Calculated properties

At the LDA level, SnSi4Ge5 in I-4m2 (uniaxial strain ∥ [110]: +1%, transverse dimensions constant) shows an energy relative to the unstrained cell of 0.913 meV/atom and a uniaxial stress, positive in tension of 1.338 GPa. According to MACE-MPA-0 (machine-learned potential), ReO3 in P6_322 (+3% biaxial strain parallel to (0001), zero out-of-plane strain) has an energy relative to the unstrained cell of 19.99 meV/atom and a mean in-plane stress, positive in tension of 8.738 GPa. According to PW91, Sr2RuNbO6 in P4/mmm (+2% uniaxial strain along [110], other dimensions held) has a density of states within about 0.2 eV of the Fermi level of 0.239 states/eV per atom and a largest spin moment on one atom of 0.913 μB. At the r2SCAN+rVV10 level, In4Te2SeS in P3m1 (under uniaxial strain of +0.5% in the [11-20] direction) shows a calculated smallest direct gap of 0.275 eV. According to LDA, Na2CdSi in F-43m has a formation energy of -0.03 eV per atom. At the GGA-PBEsol level, Al8As7Sb in Pm (+1% biaxial strain in the (001) plane) (remark: doubtful) shows a static dielectric constant of 12.0. At the PBE+D3(BJ) level, Al3Sn in I4/mmm shows a volume of 18.9 Å³ per atom. According to GGA-PBEsol, InGaAlN3 in Cm has a volume of 12.3 Å³ per atom. At the Stillinger-Weber (force field) level, Cd3HgS3Se in P3m1 shows a bulk modulus of 59 GPa. At the vdW-DF level, Co3GeSi2 in Cmmm (-2% biaxial strain in the (010) plane) shows a magnetic moment of 0.18 μB per atom. According to GGA-PBE, InAlB2N4 in Pm (+3% biaxial strain parallel to (010), zero out-of-plane strain) (remark: doubtful: the gap is so narrow that the bands may be inverted) has an electron effective mass of 0.18 electron masses. At the r²SCAN level, Ba2NiTeO6 in R-3m shows a largest spin moment on one atom of 1.660 μB. At the GGA-PBEsol level, Ga2S2Te in I41md shows an electron effective mass of 0.38 electron masses. At the r²SCAN level, Hf3SiO8 in Immm shows a hole mass (harmonic mean over directions) of 1.714 m_e. According to GGA-PBE, Al4C2Sn in R3m has a volume of 15.8 Å³ per atom. According to r²SCAN, Ni6Sn2BiSb in Pmm2 has a volume of 15.8 Å³ per atom. According to optB88-vdW, Ge4S3Se5 in C2 (+2% biaxial strain parallel to (001), zero out-of-plane strain) has a hole mass (harmonic mean over directions) of 1.712 m_e, an energy relative to the unstrained cell of 4.190 meV/atom and a mean in-plane stress, positive in tension of 1.198 GPa. According to LDA, PdP2 in C2/c ((001) in-plane biaxial strain of +1%) (remark: without LO-TO splitting) has a highest zone-center phonon of 467 cm⁻¹. According to GGA-PBE, ZrSiC2 in P6_3mc (remark: without LO-TO splitting) has a highest zone-center phonon of 784 cm⁻¹. At the GGA-PBE level, Al5NP4 in Imm2 shows a lowest optical phonon at the zone centre (negative if imaginary) of 109.5 cm⁻¹. According to PBEsol+D3(BJ), SbBr4 in Cmmm (remark: doubtful: it includes the strain energy of another functional's geometry) has a formation energy of -0.74 eV per atom. At the PBE0 level, BiSb3S2Te4 in Cm (under uniaxial strain of +1.6% in the [100] direction) shows a calculated smallest direct gap of 0.880 eV. According to PET-OMat-S (machine-learned potential), CuPt-ordered GaAlAs2 (under uniaxial strain of -1.5% in the [1-100] direction) has a lowest optical phonon at the zone centre (negative if imaginary) of 63.10 cm⁻¹. According to r2SCAN+D3(BJ), In3GaTeSe3 in Pm has a calculated smallest direct gap of 0.656 eV.